DFT-r2SCAN run on amorphous mixed oxide of indium, gallium and zinc in the atomic proportions 4:1:1, O atom (bonded to 3 In and 1 Ga; 3.97 Å from the defect) at an O vacancy (charge +2; the missing O was bonded to 4 In; nearest metals In at 2.0 Å, In at 2.3 Å, In at 2.5 Å, In at 2.6 Å and In at 3.1 Å) (remark: such values missed their lab check; a learned potential made the glass; includes a lasting rearrangement of the glass) finished: quadrupole coupling C_Q of ¹⁷O = 3.99 MHz, field-gradient asymmetry η = 0.41
r2SCAN on HSE06 geometries run on 4H-SiC in P63mc, vanadium (V, which isn't a vacancy) on Si's site next to interstitial H, 4H polytype, charge -1, spin 1/2, on the hexagonal site of Si, about Cs symmetry, nucleus: Si with 4 C at 1.85 to 1.89 Å, 3.09 Å from the atom with the most spin, mean of 2 alike finished: net spin on the atom (in its Voronoi cell) = 0.005 electrons
LAK ΔSCF on r2SCAN geometries run on amorphous Ga-Zn oxide (Ga:Zn = 1:2), Zn atom (neighbours O at 1.93, 1.98, 2.07 and 2.08 Å; nearest metal Zn at 2.81 Å), defect-free, quenched sample 6 (remark: not checked against measurements; a learned potential made the glass) finished: core-level Zn 2p binding-energy shift (relative to its element's mean in the defect-free film) = 0.58 eV
r2SCAN+rVV10 run on Ca,Mo-codoped polar orthorhombic ZrO2 (Pca2₁) with 6.25% Ca and 6.25% Mo on the cation sites, stress-free, Zr28Ca2Mo2O64 SQS supercell, one configuration finished: mean static permittivity (at fixed strain) = 28.2, static permittivity along the long axis a (at fixed strain) = 22.6, static permittivity along b (at fixed strain) = 29.8, static permittivity along the polar axis c (at fixed strain) = 32.1
HSE06 at r2SCAN's lattice run on wurtzite ZnO in P63mc, Cu on Zn's site next to interstitial Li, charge 0, Cs symmetry finished: mean distance from Li to 2 O neighbours (for the defect's Li) = 1.850 Å
LAK on r2SCAN geometries run on amorphous indium gallium oxide with an atomic In:Ga ratio of 1:1, In atom (bonded to 6 O at 2.07 to 2.48 Å), pristine, quenched model 5 (remark: such values missed their lab check, which had only other elements; a learned potential made the glass) finished: quadrupole coupling C_Q of ¹¹⁵In = 160 MHz
TASK on r2SCAN geometries run on GaP (F-43m) with 6.25% of the P atoms replaced by Si (1.5×10²¹ cm⁻³), periodic charge-neutral doping, pristine r2SCAN lattice constants, SOC not included (remark: not checked against measurements) finished: number of free holes per dopant = 1
r2SCAN on r2SCAN+rVV10 geometries run on pristine surface of amorphous Al2O3, Cl atom (in ClH2Si; bonded to Si) of reacted SiH2Cl2 (split into ClH2Si (on O) and Cl (on Al)), at a coverage of 0.90/nm² (remark: one small patch, and a learned potential made the glass; other products may be lower) finished: Bader charge of Cl (ground state) = -0.76 e, Bader charge of Cl (with the core hole, counting its charge) = 0.04 e, adsorbate's gain of Bader electrons with the core hole (which overstates the charge transfer) = 0.11